First-principles data

Tricarbonyl(trimethylenemethane)ruthenium adsorbed on amorphous SiO2 bearing 4.1 fluorine atoms per square nanometer (1.45 nm² surface unit cell, gas-phase pressure of 10 Pa) was studied in transition-state theory on optB88-vdW//r2SCAN+rVV10 (remark: not checked against measurements; one patch of a glass that a learned potential made; the slab has a lower form), where its log10 θ_mol,eq (fractional, non-reactive) at 250 °C equals -5.4.
Within r2SCAN, a Ge dangling bond (backed by two Si and one Ge) with added H near the interface of SiO2 on relaxed Si0.75Ge0.25(001) (within Si0.75Ge0.25, 1.4 Å from interface no. 1) (remark: one site in one model; a lower structure may be missing; the same calculation in HSE06 missed its lab check) is found to have a binding energy of H relative to a free H atom (positive if bound), charge state 0 before and after binding of 3.08 eV, a binding energy of H in the p-type limit (EF at the Si0.75Ge0.25 VBM, free-atom reference, positive if bound) of 3.08 eV, a H removal energy referenced to the free atom at EF = (Ec + Ev)/2 of Si0.75Ge0.25 (positive if bound) of 3.08 eV and a binding energy with respect to free atomic hydrogen for a Fermi level at the Si0.75Ge0.25 conduction-band edge (positive means favourable) of 2.95 eV.
Within r2SCAN-D4//ωB97X-D3(BJ), the gas-phase reaction e + Sn(NH2) → NH2⁺ + Sn + 2e (remark: not checked against measurements; an atom's spin-orbit lowering may be too small) is found to have an Eth (thermochemical, 0 K) of 14.05 eV.
the unimolecular decomposition MoO2(OH)2⁻ → O + MoO(OH)2⁻ in vacuum was studied in ωB97M-V//ωB97X-D3(BJ) (remark: not checked against measurements), where its ΔE of dissociation at 0 K equals 6.59 eV.
The reaction Mo(cht)(CO)3 → Mo(cht)(CO)2* + CO (Mo(cht)(CO)3 = tricarbonyl(cycloheptatriene)molybdenum) at a full inhibitor layer of acetic acid (bound by AcOH + OH* → C2H3O2* + H2O; 5.4 per nm²) on amorphous Al2O3 surface with an OH density of 7.2 nm⁻² (1.11 nm² surface unit cell, gas-phase pressure of 10 Pa) was studied in transition-state theory on rev-vdW-DF2//r2SCAN+rVV10 (remark: not checked against measurements; a surface atom is drawn up, over an unknown barrier; from a constrained structure, not a true saddle; one patch of a glass that a learned potential made; the final products' energy is unknown; the reference layer relaxed to a lower form; the slab has a lower form; with estimated vibrations), where its common logarithm of the net per-site reaction rate in s⁻¹ at 150 °C, competition from other reactions ignored equals -41.1, its common logarithm of the net per-site reaction rate in s⁻¹ at 250 °C, competition from other reactions ignored equals -33.7 and its common logarithm of the net per-site reaction rate in s⁻¹ at 350 °C, competition from other reactions ignored equals -28.6.
gaseous [GaH2Me]2 was studied in PBE0-D3(BJ), where its shortest Ga-H bond length (center to ligand) equals 1.545 Å, its longest Ga-H bond length, centre to ligand equals 1.750 Å, its d_Ga-C (central atom-ligand bond) equals 1.949 Å, its intrinsic atomic orbital (IAO) charge of the central Ga atom equals 0.55 e, its q_Bader(Ga), central atom equals 1.22 e and its central atom–central atom distance equals 2.584 Å.
Within HSE06, interstitial N in beta-Ga2O3 (C2/m) (charge +1, spin 1, about Cs symmetry, nucleus: Ga with 4 O at 1.83 to 1.86 Å, 3.08 Å from the atom with the most spin) (remark: the isotropic part lacks core polarization) is found to have an isotropic hf interaction constant a of ⁶⁹Ga of -4.51 MHz and a ⁶⁹Ga anisotropic hyperfine parameter b (A∥ = a + 2b) of 0.34 MHz.
Mg on Mo's site at the 1/2⟨111⟩ edge dislocation in Mo (Im-3m) (Burgers vector 1/2⟨111⟩, line along ⟨112⟩, glide plane (110), one defect per 7.7 Å of line) was studied in PBEsol, where its bulk value of the shortest Mg bond length equals 2.76 Å and its Löwdin charge of Mg in the bulk equals 1.16 e.
Within r2SCAN+rVV10//rev-vdW-DF2, the reaction SiF3I* → SiF2I* + F* on Si-terminated PtSi(011) (axes b < a < c) (remark: not checked against measurements) is found to have an energy change of the surface reaction, each species adsorbed on its own of -1.40 eV.
Within scalar-relativistic r2SCAN, an isolated neutral F–Xe atom pair (unrestricted formalism, lowest electronic state obtained) is found to have a 2M_S at R = 0.5 Å of 1, a 2M_S at R = 0.6 Å of 1, a 2M_S at R = 0.7 Å of 1, a 2M_S at R = 0.8 Å of 1, a 2M_S at R = 0.9 Å of 1 and a 2M_S at R = 1 Å of 1.
Within HSE06 on r2SCAN geometries, an In atom (bonded to 6 O; 2.65 Å from the defect) at interstitial H (charge -1; as a hydroxyl; nearest metals In at 2.6 Å, In at 2.7 Å, In at 2.7 Å, In at 3.2 Å and In at 3.2 Å) in In2O3 in the amorphous state (remark: such values missed their lab check, which had only other elements; a learned potential made the glass; it may ionize in a larger cell; metals trap two of the electrons, and in HSE06 such forms are almost never as stable as charge +1; includes a lasting rearrangement of the glass) is found to have a ¹¹⁵In nuclear quadrupole coupling constant (C_Q) of -228 MHz.
Within ωB97M-V/SMD//B3LYP-D4, the intermediate in the aqueous cleavage of the Si-Si bond of Si(OH)3-SiH3 (a cluster model of silicon) by HF (1 further explicit water, etchant at 1 mol/L, associative path; at this point: adduct) is found to have a Si–Si(leaving group) Wiberg bond index of 0.89, an IAO atomic charge at the Si centre of 1.57 e, a q_IAO(leaving Si) of 0.29 e and a Wiberg bond order of the new Si–F bond of 0.52.
Within HSE06, a C interstitial defect in β-silicon nitride (lowest-energy configuration for each charge state) (remark: not checked against measurements) is found to have a V_rel (q = 0) of 5.1 Å³.
the aqueous conversion of [TiO(SO4)(H2O)4] (distorted octahedral, singlet, ligand bound by 1 sulfuryl O) to [Ti(SO4)(OH)2(H2O)2] (octahedral, singlet, ligand bound by 2 sulfuryl O) (balanced by liquid water; ligand, in any protonation state: sulfate) was studied in LC-ωPBE-D3(BJ)/SMD//B3LYP-D4 with no outer waters (remark: not checked against measurements), where its ΔG° at 25 °C equals 0.1 kJ mol⁻¹.
Within RPBE, the asymmetric 64° (7 -5 10)/(3 -1 22) GB in C11b-MoSi2 (remark: not checked against measurements) is found to have a grain boundary formation energy of 2.1 J m⁻².
Within CCSD(T)//ωB97X-D3(BJ), dissociative electron ionisation of an isolated SnH(NH2) molecule giving neutral Sn(NH2), H⁺ and 2 outgoing electrons (remark: not checked against measurements) is found to have an Eth (thermochemical, 0 K) of 16.30 eV.
Within r2SCAN on r2SCAN+rVV10 geometries, the Si-for-Hf substitution at a (011)-plane 90° domain wall with head-to-tail polarization in the Pca2_1 phase of HfO2 (b↔c twin, twin operation (a,c,b), charge state 0, defect at (0, 0, 0) in the nonpolar parent cell, wall area 74 Å² per defect, O atoms remain in their cation tetrahedra during wall motion) (remark: not checked against measurements; the wall slides freely from some places; only estimated from the clean wall's barrier) is found to have an overall activation energy for the domain wall to cross the defect, easier direction of 0.636 eV and a largest overall uphill energy for the domain wall to get past the defect, harder of the two directions of 0.637 eV.
Within r2SCAN + T-matrix and Boltzmann transport, a substitutional Pd atom in diamond cubic silicon (Fd-3m) (electrically neutral, 1x10^20 defects/cc) (remark: this method missed its lab check; rough, as its electronic state depends on the k-points; rough, as an atom is too loosely held to be harmonic) is found to have a κph at 300 K for a 20 nm phonon-boundary scattering length of 11.6 W/(m K), a κph at 300 K for a 100 nm phonon-boundary scattering length of 19.4 W/(m K) and a κph at 300 K for a 1000 nm phonon-boundary scattering length of 24.2 W/(m K).
an unsaturated Si bond (backing atoms Ge, Ge, Si) in the vicinity of the boundary between HfO2/SiO2 and Si0.75Ge0.25(001) constrained to the Si in-plane lattice parameter (0.6 Å into the Si0.75Ge0.25 from interface 4, the lower (001) face of Si0.75Ge0.25 against SiO2, total charge +1, reaction: Si-H + H in a bond of the channel → bare Si + H2) was studied in HSE06 + transition-state theory with a kT/h prefactor (remark: one path at one site in one model; an end point may not be fully relaxed; the path dips below its end; this method missed its lab check), where its decadic logarithm of the ZPVE-corrected rate constant of the reverse reaction in s⁻¹ at 125 °C equals 10.8 and its decadic logarithm of the ZPVE-corrected rate constant of the reverse reaction in s⁻¹ at 400 °C equals 11.9.
the reaction Rh(CH2CHCH2)3* + H* → Rh(CH2CHCH2)2* + CH3CHCH2* on Rh(111) precovered with 12.7 H per nm² (1.57 nm² cell) was studied in RPBE//rev-vdW-DF2 (remark: the path may rise further; only an estimate, as no saddle converged), where its barrier height from the separately adsorbed reactants equals 0.45 eV.
The antiphase boundary on (110) in GaAs (F-43m) (after sliding sideways from the ideal structure, under 3% compressive strain along the plane's normal, counting the work against that constant stress) was studied in PBEsol on r2SCAN geometries (remark: not checked against measurements), where its fault energy per unit area equals 439 mJ/m².
Within PBEsol (partly with r2SCAN force constants) + T-matrix and Boltzmann transport, substitutional P on the O site in indium gallium zinc oxide (R3m) (1 × 10²⁰ cm⁻³ defects of charge -1 on oxygen sites surrounded by 3 Ga and 1 Zn, ordered structural model, phonon scattering by carriers ignored, mean over crystal directions) (remark: the same calculation in r2SCAN missed its lab check on dopants that give free carriers; the defect's scattering is probably a little low; the real, disordered material conducts heat much less well) is found to have a κph at 300 K for a 20 nm phonon-boundary scattering length of 4.34 W/(m K), a κph at 300 K for a 100 nm phonon-boundary scattering length of 6.72 W/(m K) and a κph at 300 K for a 1000 nm phonon-boundary scattering length of 10.6 W/(m K).
Within r2SCAN, V_Ru-V_Al divacancy in Ru2Al3 (I4/mmm, #139) (remark: not checked against measurements; uses lower magnetic states in which it wasn't relaxed) is found to have an Eb (positive = bound) for Al vacancy and Ru vacancy of 0.80 eV.
substitutional Si at the Rh site of the Σ5 (310)[001] symmetric tilt grain boundary in CsCl-type RhAl (lowest-energy site, one solute atom per 0.84 nm²) was studied in r2SCAN, where its shortest Si–Rh interatomic distance involving the solute equals 2.24 Å, its shortest Si–Al interatomic distance involving the solute equals 2.40 Å, its q_Bader of the Si solute equals 0.37 e and its volume of the Voronoi polyhedron around the Si solute equals 13.4 Å³.